1. VSi2 (Fm-3m): rSCAN (remark: doubtful: it includes the strain energy of another functional's geometry) relative total energy (P6422 phase taken as zero) 716.0 meV per atom